Calculated properties

At the PBE0-D3(BJ) on r²SCAN+rVV10 geometries level, the reaction B-C + H2 → B-H + H-C of one molecule with one B-C bond in SiBCN (amorphous, 8 at% H, model formula Si28B24N54C8H10) (single representative site, B-C length 1.61 Å, attacked B coordination 2 N + 1 C, leaving C coordination 1 B + 3 Si, angles at C of 102, 110 and 132 deg to the bond) (remark: not checked against measurements; the glass is a bond-switching model; this glass's gap and easiest reactions may be those of defects) shows an insertion energy of the intact molecule from the gas phase to a site beside the bond in the empty glass of -0.18 eV.
At the r²SCAN on r²SCAN+rVV10 geometries level, the reaction Si-N + HF → Si-F + H-N of one molecule with one Si-N bond in hydrogenated amorphous silicon carbonitride (a-SiCN:H, 21 at.% H, Si46N32C26H28 cell) (cleavage of one 1.81 Å bond selected for a low-lying TS, attacked Si coordinated to 2 N and 2 C, departing N to 3 Si at 95° and 130° relative to the cleaved bond) (remark: not checked against measurements; the glass is a bond-switching model; this glass's gap and easiest reactions may be those of defects) shows an insertion energy of the intact molecule from the gas phase to a site beside the bond in the empty glass of -0.14 eV.
At the r²SCAN on r²SCAN+rVV10 geometries level, the reaction Si-CH3 + HF → Si-F + CH4 of one molecule with one Si-CH3 bond in hydrogenated amorphous silicon carbonitride (a-SiCN:H, 39 at.% H, Si36N22C28H54 cell) (single typical site: bond length 1.86 Å, Si under attack with 3 N and 1 C neighbors, departing C with 3 H and 1 Si neighbors and angles to the bond of 109°, 112° and 113°) (remark: not checked against measurements; the glass is a bond-switching model) shows an insertion energy of the intact molecule from the gas phase to a site beside the bond in the empty glass of -0.37 eV.
At the r²SCAN+rVV10 level, the reaction P-O + HF → P-F + H-O of one molecule with one P-O bond in phosphosilicate glass with one P to eight Si (modelled as Si32P4O74) (at one 1.58 Å bond picked for a low transition state, with the attacked P bonded to 4 O, and the leaving O to 1 P and 1 Si at an angle of 137° to the bond) (remark: not checked against measurements; the glass is a bond-switching model) shows an insertion energy of the intact molecule from the gas phase to a site beside the bond in the empty glass of -0.80 eV.
At the r²SCAN+rVV10 level, the reaction Si-C + H2 → Si-H + H-C of one molecule with one Si-C bond in hydrogenated amorphous silicon carbide (SiC:H) with 42% H (modelled as Si40C44H60) (at one 1.89 Å bond picked as typical, with the attacked Si bonded to 4 C, and the leaving C to 2 H and 2 Si at angles of 105°, 107° and 115° to the bond) (remark: not checked against measurements; the glass is a bond-switching model) shows an insertion energy of the intact molecule from the gas phase to a site beside the bond in the empty glass of -0.04 eV.
At the r²SCAN on r²SCAN+rVV10 geometries level, the reaction Si-CH3 + H2 → Si-H + CH4 of one molecule with one Si-CH3 bond in amorphous porous organosilicate (SiCOH) with a 2:3 molar ratio of methyl groups to silicon (Si27C18O45H54 structural model) (attack at the Si of one SiO3C1 unit, 1.84 Å bond picked for low saddle-point energy, leaving C attached to 3 H and 1 Si at 110°, 111° and 111° to this bond) (remark: not checked against measurements; the glass is a bond-switching model) shows an insertion energy of the intact molecule from the gas phase to a site beside the bond in the empty glass of -0.01 eV.
At the r²SCAN+rVV10 level, the reaction Si-N + HF → Si-F + H-N of one molecule with one Si-N bond in SiN:H (amorphous, H content 20 at.%, model Si44N62H26) (one representative bond of length 1.76 Å between the attacked Si (bound to 4 N) and the departing N (bound to 1 H and 2 Si, at 103° and 121° to the bond)) (remark: not checked against measurements; the glass is a bond-switching model) shows an insertion energy of the intact molecule from the gas phase to a site beside the bond in the empty glass of -0.16 eV.
According to rev-vdW-DF2 on r²SCAN+rVV10 geometries, the reaction Si-OH + H2 → Si-H + H2O of one molecule with one Si-OH bond in a-SiO2 with OH:Si = 1:6 (Si36O75H6 cell) (for a representative 1.62 Å bond between the Si under attack (bound to 4 O) and the leaving-group O (bound to 1 H and 1 Si, bond angle 124°)) (remark: not checked against measurements; the glass is a bond-switching model) has an insertion energy of the intact molecule from the gas phase to a site beside the bond in the empty glass of 0.09 eV.
At the rev-vdW-DF2 on r²SCAN+rVV10 geometries level, the reaction Si-O + HF → Si-F + H-O of one molecule with one Si-O bond in BPSG (Si28B6P4O75 model, Si:B:P = 14:3:2) (one bond selected for low ETS, r = 1.6 Å, CN(attacked Si) = 4 O, CN(leaving O) = 2 Si, θ(Si–O–Si) = 138°) (remark: not checked against measurements; the glass is a bond-switching model) shows an insertion energy of the intact molecule from the gas phase to a site beside the bond in the empty glass of -0.23 eV.
According to PBE0-D3(BJ) on r²SCAN+rVV10 geometries, the reaction Si-O + HF → Si-F + H-O of one molecule with one Si-O bond in Si4O5N2 (amorphous) (one representative site, d(Si–O) = 1.59 Å, ∠Si–O–Si = 128°, attacked Si bound to 4 O, leaving O to 2 Si) (remark: not checked against measurements; a learned potential made the glass) has an insertion energy of the intact molecule from the gas phase to a site beside the bond in the empty glass of -0.30 eV.
At the PBE0-D3(BJ) on r²SCAN+rVV10 geometries level, the reaction Si-Si + HF → Si-F + H-Si of one molecule with one Si-Si bond in amorphous SiO_x (x = 1.75) in a supercell of composition Si40O70 (scission of a representative 2.32 Å Si–Si bond, attacked end attached to 3 O and 1 Si, leaving end to 2 O and 2 Si at 106°, 106° and 117° relative to the scissile bond) (remark: not checked against measurements; the glass is a bond-switching model) shows an insertion energy of the intact molecule from the gas phase to a site beside the bond in the empty glass of 0.09 eV.
According to PBE0-D3(BJ) on r²SCAN+rVV10 geometries, the reaction Zn-O + H2O → Zn-OH + H-O of one molecule with one Zn-O bond in amorphous Zn2SiO4 (at one 1.9 Å bond picked as typical, with the attacked Zn bonded to 4 O, and the leaving O to 1 Si and 2 Zn at angles of 113° and 119° to the bond) (remark: not checked against measurements; a learned potential made the glass; other bonds change too; the search is unsure in glasses with a metal; includes a lasting rearrangement of the glass) has an insertion energy of the intact molecule from the gas phase to a site beside the bond in the empty glass of 0.04 eV.